Calculated properties

Task: estimate the r2SCAN result for strontium mononitride (SrN) [C2/m].
Answer: elastic constant (C46) -2.7 GPa

Task: estimate the r2SCAN+U result for FrZnNiF₆ [Imma].
Answer: formation energy -2.45 eV per atom

Task: estimate the r2SCAN+rVV10 result for C17H14O4 [P-1].
Answer: electron density of states mass 3.9 m_e, effective density of conduction states at 300 K 1.9e+20 per cm³, distance to the next conduction band 0.06 eV, hole mass 35 m_e, hole density of states mass 14 m_e and effective density of valence states at 300 K 1.3e+21 per cm³

Q: What does r2SCAN give for Mn₂Au₃ [I4/mmm]?
A: The bulk modulus is 127 GPa.

Task: estimate the r2SCAN result for CoScTe [F-43m].
Answer: distance to the next valence band 0.00 eV

Task: estimate the r2SCAN result for Dy₂AlGe₂ [P4/mbm].
Answer: unscreened plasma energy of free electrons 3.23 eV, least unscreened plasma energy over polarisations 2.94 eV, lowest plasmon 15.77 eV, sunlight absorbed by an opaque piece 47 %, daylight through a 10 nm film 17 % and width of hyperbolic range 0.00 eV

Q: What does r2SCAN give for La2ScRh4Sb3 [P-4m2]?
A: The mean Bader basin volume (La) is 22.6 Å³, the mean Bader basin volume (Sc) is 11.8 Å³, the mean Bader basin volume (Rh) is 22.4 Å³ and the mean Bader basin volume (Sb) is 23.2 Å³.

Q: What does r2SCAN give for Mg₅TiPd₆ [Cmmm]?
A: The permittivity at 633 nm (ε1) is -11 and the permittivity at 633 nm (ε2) is 17.

Task: estimate the r2SCAN+rVV10 result for Al₂AmSe₄ [Cccm].
Answer: magnetisation 0.46 T

Task: estimate the r2SCAN+rVV10 result for HfTi2Se6 [P-31m].
Answer: states at the Fermi level per eV per atom of its element (Hf 5d) 0.066, states at the Fermi level per eV per atom of its element (Ti 3d) 0.14 and states at the Fermi level per eV per atom of its element (Se 4p) 0.018

Q: What does r2SCAN give for calcium wolframate (CaWO₄) [Cmc2₁]?
A: The cohesive energy with spin-orbit coupling is 6.27 eV/atom.

Q: What does r2SCAN give for Nb2Fe3Al [P63/mmc]?
A: The unscreened plasma energy of free electrons is 2.30 eV, the least unscreened plasma energy over polarisations is 2.15 eV, the lowest plasmon is 7.72 eV, the plasmonic quality −ε1/ε2 at 633 nm is 0.07, the sunlight absorbed by an opaque piece is 38 % and the daylight through a 10 nm film is 18 %.